| Crystal | Symmetry | Case | Functional | Remark | Substitution energy [eV] |
|---|---|---|---|---|---|
| ordered Bi2Te0.25Se0.75 | P3m1 | antimony incorporated on the bismuth sublattice (site 6 of 8), 1-in-32 replacement | r2SCAN+D3(BJ)-ATM | doubtful: it includes the strain energy of another functional's geometry | -0.06 |
| aluminum trifluoride (AlF3) | Cmcm | germanium incorporated on the aluminum sublattice (site 1 of 2), 1-in-6 replacement | PBEsol+D3(BJ) | doubtful: it includes the strain energy of another functional's geometry | 6.78 |